Simulation summary

Formula & Symmetry & System & Method & Density of states within about 0.4 eV of the Fermi level [states/eV per atom] \\
\hline
La$_8$As$_3$P$_3$N & R$\bar{3}$m & $\mathrm{As_{P}}$[0] center, supercell of 30 atoms & r²SCAN+SOC & 0.547 \\
RuGa$_2$Al$_6$ & P31m & $\mathrm{Va_{Ga}}$[0] center, supercell of 27 atoms & TPSS & 0.354 \\